First-principles data

Y2LuScO6 (#146), R3-ordered, unlike-pair fraction 54% / SevenNet-l3i5 (machine-learned potential) / ΔE relative to the R3 ordered structure (100% unlike pairs): 4.916 meV/atom